First-principles data

- Ca2CdPt2 (space group Immm): PBEsol + SOC electron phonon coupling lambda 0.23, three lowest branches share of lambda 35 %, superconducting temperature 0.00 K, superconducting temperature anisotropic 0.00 K, Sommerfeld coefficient with phonon enhancement 6.1 mJ/(K² mol of formula units), states of both spins at Fermi level 0.42 per eV per atom
- CoNi5 (space group Cmmm): DFT (PBEsol) electron phonon coupling lambda (carriers by spin, minority) 0.33, transport electron phonon coupling (carriers by spin, minority) 0.37
- fct CoPt: DFT (PBEsol) electron phonon coupling lambda (carriers by spin, minority) 0.40, transport electron phonon coupling (carriers by spin, minority) 0.49
- Ga3LaNi (space group I4mm): r2SCAN meta-GGA electron phonon coupling lambda 0.47, three lowest branches share of lambda 35 %, superconducting temperature 0.72 K, superconducting temperature anisotropic 0.81 K, superconducting temperature by McMillan's formula 0.82 K, superconducting temperature by Allen and Dynes formula 0.84 K
- Heusler Cu2InLu: r2SCAN meta-GGA electron phonon coupling lambda 0.32, three lowest branches share of lambda 48 %, superconducting temperature 0.00 K, superconducting temperature anisotropic 0.00 K, Sommerfeld coefficient with phonon enhancement 4.3 mJ/(K² mol of formula units), states of both spins at Fermi level 0.35 per eV per atom
- Cu4RuY5 (space group P4/mmm): r2SCAN meta-GGA electron phonon coupling lambda 0.41, three lowest branches share of lambda 22 %, superconducting temperature 0.24 K, superconducting temperature anisotropic 0.32 K, superconducting temperature by McMillan's formula 0.27 K, superconducting temperature by Allen and Dynes formula 0.28 K
- L10 PdZn (space group P4/mmm): r2SCAN meta-GGA electron phonon coupling lambda 0.18, three lowest branches share of lambda 74 %, superconducting temperature 0.00 K, superconducting temperature anisotropic 0.00 K, Sommerfeld coefficient with phonon enhancement 1.1 mJ/(K² mol of formula units), states of both spins at Fermi level 0.20 per eV per atom
- TiW3 (space group P4/mmm): r2SCAN meta-GGA electron phonon coupling lambda 0.48, three lowest branches share of lambda 41 %, superconducting temperature 0.91 K, superconducting temperature anisotropic 1.0 K, superconducting temperature by McMillan's formula 1.1 K, superconducting temperature by Allen and Dynes formula 1.1 K
- Ge3LaOs (space group I4mm): r2SCAN meta-GGA electron phonon coupling lambda 0.39, three lowest branches share of lambda 23 %, superconducting temperature 0.22 K, superconducting temperature anisotropic 0.25 K, superconducting temperature by McMillan's formula 0.25 K, superconducting temperature by Allen and Dynes formula 0.25 K
- PtSmSn (space group P-62m): r2SCAN meta-GGA electron phonon coupling lambda 0.20, three lowest branches share of lambda 32 %, superconducting temperature without 4f moments 0.00 K, superconducting temperature anisotropic without 4f moments 0.00 K, Sommerfeld coefficient with phonon enhancement 2.4 mJ/(K² mol of formula units), states of both spins at Fermi level 0.29 per eV per atom
- B3C2Y2 (space group Cmmm): r2SCAN meta-GGA electron phonon coupling lambda 0.53, three lowest branches share of lambda 16 %, superconducting temperature 3.7 K, superconducting temperature anisotropic 4.3 K, superconducting temperature by McMillan's formula 4.3 K, superconducting temperature by Allen and Dynes formula 4.4 K
- Zr2CN (space group P4/mmm): r2SCAN meta-GGA electron phonon coupling lambda 0.49, three lowest branches share of lambda 28 %, superconducting temperature 2.3 K, superconducting temperature anisotropic 2.5 K, superconducting temperature by McMillan's formula 2.8 K, superconducting temperature by Allen and Dynes formula 2.8 K